Task: estimate the hybrid DFT (HSE06) result for the RuO3(11-20) surface in P6322 (7.1 Å thin film) (remark: doubtful: it includes the strain energy of another functional's geometry).
Answer: specific surface energy 0.18 J m⁻²

Q: What does hybrid DFT (HSE06) give for the Tl2ZrF6(10-10) surface in P-3m1 (15.8 Å thin film)?
A: The specific surface energy is 0.10 J m⁻².

Q: What does hybrid DFT (HSE06) give for the Ti2IrSi2(100) surface in P4/mbm (6.1 Å thin film) (remark: doubtful: it includes the strain energy of another functional's geometry)?
A: The specific surface energy is 2.51 J m⁻².

Q: What does hybrid DFT (HSE06) give for the MoRhP(010) surface in Pnma (5.8 Å thin film) (remark: doubtful: it includes the strain energy of another functional's geometry)?
A: The specific surface energy is 2.57 J m⁻².

Q: What does PET-OMat-S+D3(BJ) (machine-learned potential) give for the SrPtH4(001) surface in Immm (7.0 Å thin film)?
A: The specific surface energy is 0.43 J m⁻².

Q: What does SevenNet-0 (machine-learned potential) give for the (001) surface of NbO2 in P21/c (5.1 Å film)?
A: The specific surface energy is 0.89 J m⁻².

Q: What does r2SCAN+SOC give for the Nb2Si(100) surface in I4/mcm (6.1 Å thin film)?
A: The specific surface energy is 3.17 J m⁻².

Q: What does SevenNet-l3i5 (machine-learned potential) give for the LaCoAl(100) surface in P21/c (9.4 Å thin film)?
A: The specific surface energy is 0.76 J m⁻².

Q: What does PET-OMat-S (machine-learned potential) give for the Sc4Au2AgGa(11-20) surface in R-3m (4.7 Å thin film)?
A: The specific surface energy is 1.04 J m⁻².

Q: What does hybrid DFT (HSE06) give for the (100) surface of Cr8N in P42/mnm (12.4 Å film) (remark: doubtful: it includes the strain energy of another functional's geometry)?
A: The specific surface energy is 3.46 J m⁻².

Q: What does DFT (PBEsol) give for the MoIr3(0001) surface in P63/mmc (8.7 Å thin film)?
A: The specific surface energy is 2.92 J m⁻².

Task: estimate the DFT (r2SCAN) result for the beta-FeB(001) surface in Pnma (7.9 Å thin film) (remark: doubtful: it includes the strain energy of another functional's geometry).
Answer: specific surface energy 2.41 J m⁻²

Q: What does PET-OMat-S (machine-learned potential) give for the Y3Ag2Si4(010) surface in C2/m (4.2 Å thin film)?
A: The specific surface energy is 1.07 J m⁻².

Q: What does r2SCAN+SOC give for the face-centered cubic Ag(311) surface (12.2 Å thin film) (remark: doubtful: it includes the strain energy of another functional's geometry)?
A: The specific surface energy is 1.08 J m⁻².
In the lab, Ag (Fm-3m) shows a mean surface energy of 1.14 J/m² (crystal-vapor).

Task: estimate the r2SCAN+D3(BJ)-ATM result for the Ca3Ag2F8(100) surface in P2/m (13.3 Å thin film).
Answer: specific surface energy 0.40 J m⁻²

Task: estimate the hybrid DFT (HSE06) result for the AgAuS2(010) surface in C2/m (3.6 Å thin film) (remark: doubtful: it includes the strain energy of another functional's geometry).
Answer: specific surface energy 0.58 J m⁻²

Q: What does TM give for the MgGa(001) surface in Cmcm (10.3 Å thin film) (remark: doubtful: it includes the strain energy of another functional's geometry)?
A: The specific surface energy is 1.11 J m⁻².

Q: What does DFT (r2SCAN) give for the Y3RuAu2(101) surface in P4/mmm (9.9 Å thin film)?
A: The specific surface energy is 1.44 J m⁻².

Q: What does SevenNet-0 (machine-learned potential) give for the (100) surface of Sc5S2 in C2/c (14.5 Å film)?
A: The specific surface energy is 1.11 J m⁻².

Task: estimate the hybrid DFT (HSE06) result for the Mg2Y3Au2AgIn(110) surface in Amm2 (5.8 Å thin film) (remark: doubtful: it includes the strain energy of another functional's geometry).
Answer: specific surface energy 1.19 J m⁻²

Q: What does r2SCAN+rVV10 give for the La3CoAl3Si2(10-10) surface in P-62m (18.4 Å thin film)?
A: The specific surface energy is 1.22 J m⁻².

Q: What does BLYP give for the KNaMoO2F4(100) surface in P4/nmm (6.0 Å thin film) (remark: doubtful: it includes the strain energy of another functional's geometry)?
A: The specific surface energy is 0.21 J m⁻².

Q: What does r2SCAN+SOC give for the Sr3CaZn2(110) surface in P4mm (10.9 Å thin film) (remark: doubtful: it includes the strain energy of another functional's geometry)?
A: The specific surface energy is 0.50 J m⁻².

Task: estimate the N12 result for the Pb6S5(110) surface in C2/m (17.6 Å thin film) (remark: doubtful: it includes the strain energy of another functional's geometry).
Answer: specific surface energy 0.23 J m⁻²

Q: What does DFT-LDA give for the MgAgF4(001) surface in P21/c (8.1 Å thin film)?
A: The specific surface energy is 0.83 J m⁻².

Q: What does DFT (PBEsol) give for the (0001) surface of ilmenite-type ZnSnO3 in R-3 (14.0 Å film)?
A: The specific surface energy is 0.46 J m⁻².

Q: What does PBEsol+D3 give for the InBP2(11-20) surface in P3m1 (3.6 Å thin film) (remark: doubtful: it includes the strain energy of another functional's geometry)?
A: The specific surface energy is 0.37 J m⁻².

Q: What does optB86b-vdW give for the CuAuSn(110) surface in F-43m (10.7 Å thin film) (remark: doubtful: it includes the strain energy of another functional's geometry)?
A: The specific surface energy is 0.95 J m⁻².

Q: What does r2SCAN+rVV10 give for the NiGeP3(010) surface in Cc (10.6 Å thin film)?
A: The specific surface energy is 1.00 J m⁻².

Task: estimate the DFT (PBEsol) result for the Hf4C3(10-11) surface in R-3m (8.5 Å thin film).
Answer: specific surface energy 3.48 J m⁻²

Task: estimate the PET-OMat-S (machine-learned potential) result for the IrAg2CuAl4(11-20) surface in P3m1 (10.5 Å thin film) (remark: doubtful: the cells may differ in a second way, such as a distortion that only some of them made, so their differences needn't come from the stated change).
Answer: specific surface energy 1.15 J m⁻²

Q: What does DFT (PBEsol) give for the TaWMo2(010) surface in Imm2 (6.7 Å thin film)?
A: The specific surface energy is 3.34 J m⁻².